r2SCAN meta-GGA run on Cu₃AlNi₂ (P3m1), using the Ru₃AlNi₂ cell parameters finished: average nearest-neighbor distance = 2.523 Å, average Cu-site bond length (12 nearest neighbors) = 2.637 Å